{"formula": "cubic ZnTe", "sg": "F-43m, #216", "case": "Sn-on-Zn substitution, net spin 0 μB at charge +2 and 1 μB at charge +1", "xc": "HISS", "remark": "such values missed their lab check", "relaxation energy (charge +2, from the geometry of charge +1) [eV]": 0.36, "Huang Rhys factor (charge +2, from the geometry of charge +1)": 21, "effective phonon energy (charge +2, along the +2/+1 configuration coordinate) [meV]": 16, "relaxation energy (charge +1, from the geometry of charge +2) [eV]": 0.38, "Huang Rhys factor (charge +1, from the geometry of charge +2)": 24, "effective phonon energy (charge +1, along the +2/+1 configuration coordinate) [meV]": 15}
{"formula": "diamond cubic Si", "sg": "Fd-3m", "case": "Ga on Si's site next to interstitial Cr, net spin 4 μB at charge +1 and 5 μB at charge 0", "xc": "HSE", "remark": "such values missed their lab check", "relaxation energy (charge +1, from the geometry of charge 0) [eV]": 0.07, "Huang Rhys factor (charge +1, from the geometry of charge 0)": 3.4, "effective phonon energy (charge +1, along the +1/0 configuration coordinate) [meV]": 20, "relaxation energy (charge 0, from the geometry of charge +1) [eV]": 0.07, "Huang Rhys factor (charge 0, from the geometry of charge +1)": 3.6, "effective phonon energy (charge 0, along the +1/0 configuration coordinate) [meV]": 21}
{"formula": "baddeleyite-type HfO2", "case": "H–Si complex (H_i–Si_Hf), net spin 0 μB at charge +1 and 1 μB at charge 0", "xc": "r²SCAN", "remark": "one charge is never the lowest (negative U); such values missed their lab check", "relaxation energy (charge +1, from the geometry of charge 0) [eV]": 2.71}
{"formula": "α-Al2O3", "sg": "R-3c", "case": "interstitial W, net spin 2 μB at charge +2 and 1 μB at charge +1", "xc": "HISS", "remark": "such values missed their lab check", "relaxation energy (charge +2, from the geometry of charge +1) [eV]": 1.16, "Huang Rhys factor (charge +2, from the geometry of charge +1)": 13, "effective phonon energy (charge +2, along the +2/+1 configuration coordinate) [meV]": 79, "relaxation energy (charge +1, from the geometry of charge +2) [eV]": 1.15, "Huang Rhys factor (charge +1, from the geometry of charge +2)": 13, "effective phonon energy (charge +1, along the +2/+1 configuration coordinate) [meV]": 78}
{"formula": "rutile TiO2", "sg": "P42/mnm", "case": "Ru on Ti's site, net spin 3 μB at charge +1 and 2 μB at charge 0, in a metastable form at charge +1", "xc": "HSE", "remark": "depends on the cell's size; such values missed their lab check", "relaxation energy (charge +1, from the geometry of charge 0) [eV]": 0.84, "Huang Rhys factor (charge +1, from the geometry of charge 0)": 21, "effective phonon energy (charge +1, along the +1/0 configuration coordinate) [meV]": 33, "relaxation energy (charge 0, from the geometry of charge +1) [eV]": 0.86, "Huang Rhys factor (charge 0, from the geometry of charge +1)": 21, "effective phonon energy (charge 0, along the +1/0 configuration coordinate) [meV]": 32}
{"formula": "beta-Si3N4", "case": "Si–Mg complex (Si_N–Mg_Si), on the N site with 3 Si neighbours at a mean 1.73 Å, net spin 1 μB at charge 0 and 0 μB at charge -1, in a metastable form at charge 0", "xc": "HSE", "remark": "it has rearranged away from the named sites; such values missed their lab check", "relaxation energy (charge 0, from the geometry of charge -1) [eV]": 1.05, "Huang Rhys factor (charge 0, from the geometry of charge -1)": 30, "effective phonon energy (charge 0, along the 0/-1 configuration coordinate) [meV]": 30, "relaxation energy (charge -1, from the geometry of charge 0) [eV]": 1.02, "Huang Rhys factor (charge -1, from the geometry of charge 0)": 27, "effective phonon energy (charge -1, along the 0/-1 configuration coordinate) [meV]": 32}
{"formula": "ordered Hf0.5Zr0.5O2", "sg": "Pc, #7", "case": "Sc-on-Hf substitution, net spin 2 μB at charge +1 and 1 μB at charge 0", "xc": "HSE", "remark": "the same atoms are lower as another defect; from an extrapolated curve; such values missed their lab check", "relaxation energy (charge +1, from the geometry of charge 0) [eV]": 1.04, "Huang Rhys factor (charge +1, from the geometry of charge 0)": 26}
{"formula": "tetragonal TiSrO3", "sg": "I4/mcm, #140", "case": "Re-on-Ti substitution, net spin 1 μB at charge +2 and 2 μB at charge +1", "xc": "DD-r²SCAN", "remark": "depends on the cell's size; may include a distortion of the host itself; such values missed their lab check", "relaxation energy (charge +2, from the geometry of charge +1) [eV]": 0.94, "Huang Rhys factor (charge +2, from the geometry of charge +1)": 23, "effective phonon energy (charge +2, along the +2/+1 configuration coordinate) [meV]": 31, "relaxation energy (charge +1, from the geometry of charge +2) [eV]": 0.93, "Huang Rhys factor (charge +1, from the geometry of charge +2)": 23, "effective phonon energy (charge +1, along the +2/+1 configuration coordinate) [meV]": 32}
{"formula": "ZrSiO4", "sg": "I41/amd", "case": "vacancy of O, net spin 0 μB at charge +2 and 1 μB at charge +1", "xc": "HSE", "remark": "one charge is never the lowest (negative U); such values missed their lab check", "relaxation energy (charge +2, from the geometry of charge +1) [eV]": 2.69, "relaxation energy (charge +1, from the geometry of charge +2) [eV]": 1.67}
{"formula": "4H-SiC", "sg": "P63mc", "case": "B on C's site next to Mg on Si's site, on the hexagonal site of Si and the quasi-cubic site of C, net spin 2 μB at charge +1 and 1 μB at charge 0, in a metastable form at charge +1", "xc": "HSE", "remark": "one charge is never the lowest (negative U); such values missed their lab check", "relaxation energy (charge +1, from the geometry of charge 0) [eV]": 0.28, "Huang Rhys factor (charge +1, from the geometry of charge 0)": 4.3, "effective phonon energy (charge +1, along the +1/0 configuration coordinate) [meV]": 53, "relaxation energy (charge 0, from the geometry of charge +1) [eV]": 0.32, "Huang Rhys factor (charge 0, from the geometry of charge +1)": 4.6, "effective phonon energy (charge 0, along the +1/0 configuration coordinate) [meV]": 60}
{"formula": "cubic C", "sg": "Fd-3m, #227", "case": "substitutional Mn impurity, net spin 1 μB at charge 0 and 0 μB at charge -1", "xc": "DD-r²SCAN", "remark": "such values missed their lab check", "relaxation energy (charge 0, from the geometry of charge -1) [eV]": 0.03, "Huang Rhys factor (charge 0, from the geometry of charge -1)": 0.34, "effective phonon energy (charge 0, along the 0/-1 configuration coordinate) [meV]": 96, "relaxation energy (charge -1, from the geometry of charge 0) [eV]": 0.03, "Huang Rhys factor (charge -1, from the geometry of charge 0)": 0.34, "effective phonon energy (charge -1, along the 0/-1 configuration coordinate) [meV]": 97}
{"formula": "alpha-quartz SiO2", "sg": "P3_221, #154", "case": "vacancy–Zr complex (V_O–Zr_Si), net spin 0 μB at charge +2 and 1 μB at charge +1, in a metastable form at charge +1", "xc": "HISS", "remark": "it has rearranged away from the named sites; one charge is never the lowest (negative U); an unsure charge correction; such values missed their lab check", "relaxation energy (charge +2, from the geometry of charge +1) [eV]": 1.34, "relaxation energy (charge +1, from the geometry of charge +2) [eV]": 1.98}